r2SCAN+rVV10 predicts that the cubic magnesium stannide (111)/cubic germanium (111) interface has a work of separation of 1.21 J/m², a shortest distance across of 2.64 Å and an interface dipole of -1.89 eV.

r2SCAN+rVV10 predicts that the monoclinic zirconia (111)/cubic rubidium fluoride (100) interface has a work of separation of 0.501 J/m², a shortest distance across of 2.02 Å and an interface dipole of 1.55 eV.

r2SCAN+rVV10 gives the cubic ScPt (110)/orthorhombic copper monotelluride (001) interface, fit 2 a work of separation of 1.20 J/m², a shortest distance across of 2.70 Å and a contact potential of -0.975 eV.

r2SCAN+rVV10 predicts that the hexagonal tungsten carbide (10-10)/cubic cadmium selenide (100) interface (remark: this method failed a lab check: work of separation) has a work of separation of 1.20 J/m².

r2SCAN+rVV10 gives P4132 Ta3Al2C(100) on P-3m1 Hf2N2S(01-11) (remark: this method failed a lab check: work of separation) a work of separation of 2.31 J/m².

r2SCAN+rVV10 gives the cubic sodium (111)/hexagonal Hf$_{3}$Al$_{3}$C$_{5}$ (0001) interface, fit 2 a work of separation of 1.11 J/m², a shortest distance across of 3.01 Å and a contact potential of -0.645 eV.

r2SCAN+rVV10 gives the hexagonal titanium (10-11)/tetragonal Cu$_{2}$ZnSiTe$_{4}$ (103) interface (remark: this method failed a lab check: work of separation) a work of separation of 2.65 J/m².

r2SCAN+rVV10 gives the tetragonal protactinium (101)/tetragonal silver indium telluride (110) interface (remark: this method failed a lab check: work of separation) a work of separation of 1.75 J/m².

r2SCAN+rVV10 predicts that the rhombohedral Ti$_{8}$C$_{5}$ (0001)/hexagonal magnesium (10-10) interface has a work of separation of 3.05 J/m², a shortest distance across of 2.15 Å and a contact potential of 1.23 eV.

r2SCAN+rVV10 predicts that the rhombohedral lithium cobalt oxide (10-14)/cubic indium phosphide (110) interface has a work of separation of 1.01 J/m², a shortest distance across of 2.22 Å and an interface dipole of -0.152 eV.

r2SCAN+rVV10 predicts that the orthorhombic dicalcium silicate (100)/rhombohedral silver indium oxide (01-12) interface has a work of separation of 1.14 J/m², a shortest distance across of 2.16 Å and an interface dipole of -1.99 eV.

r2SCAN+rVV10 predicts that the hexagonal thallium (10-10)/orthorhombic silver metagermanate (010) interface (remark: this method failed a lab check: work of separation) has a work of separation of 1.43 J/m².

r2SCAN+rVV10 predicts that C2/m NbAs2(001) on Pnma SnS(100) (remark: this method failed a lab check: work of separation) has a work of separation of 1.53 J/m².

r2SCAN+rVV10 gives Cmcm TaB(010) on P4/nmm CuMnAs(100) a work of separation of 3.89 J/m², a shortest distance across of 2.35 Å and a contact potential of 0.173 eV.

r2SCAN+rVV10 gives the cubic aluminum (110)/orthorhombic germanium difluoride (011) interface, fit 3 (remark: this method failed a lab check: work of separation) a work of separation of 1.23 J/m².

r2SCAN+rVV10 gives the hexagonal cadmium selenide (10-10)/cubic ScPdSb (100) interface a work of separation of 0.982 J/m², a shortest distance across of 2.63 Å and an interface dipole of 0.734 eV.

r2SCAN+rVV10 predicts that the hexagonal yttrium disilicide (10-10)/tetragonal AlInAs$_{2}$ (100) [zincblende (110)] interface (remark: this method failed a lab check: work of separation) has a work of separation of 0.899 J/m².

r2SCAN+rVV10 gives the orthorhombic platinum silicide (101)/cubic YNiBi (110) interface (remark: this method failed a lab check: work of separation) a work of separation of 2.41 J/m².

r2SCAN+rVV10 gives the tetragonal TaRu (101)/monoclinic Ta$_{2}$Te$_{3}$ (20-1) interface a work of separation of 1.29 J/m², a shortest distance across of 2.70 Å and a contact potential of -0.186 eV.

r2SCAN+rVV10 predicts that the orthorhombic SrNbO$_{3}$ (100)/cubic cobalt aluminide (110) interface has a work of separation of 2.74 J/m², a shortest distance across of 2.14 Å and a contact potential of -2.73 eV.

r2SCAN+rVV10 predicts that the cubic HfPdSn (110)/monoclinic barium bismuthate (111) interface has a work of separation of 3.51 J/m², a shortest distance across of 1.95 Å and an interface dipole of 0.101 eV.

r2SCAN+rVV10 predicts that the hexagonal Ta$_{5}$N$_{6}$ (10-10)/orthorhombic Rb$_{2}$PtS$_{2}$ (001) interface (remark: this method failed a lab check: work of separation) has a work of separation of 1.26 J/m².

r2SCAN+rVV10 predicts that Fm-3m Al(110) on P-4m2 Si3Ge(112) [diamond structure (110)], fit 4 (remark: this method failed a lab check: work of separation) has a work of separation of 1.87 J/m².

r2SCAN+rVV10 gives SrO-ended strontium titanate (001) (cubic perovskite type) covered by bismuth (0001) (remark: this method failed a lab check: a work of adhesion's change between two substrates) a work of separation of 0.330 J/m², a work of adhesion (at most twice the metal's surface energy) of 0.331 J/m² and a contact angle of 86.3 degrees.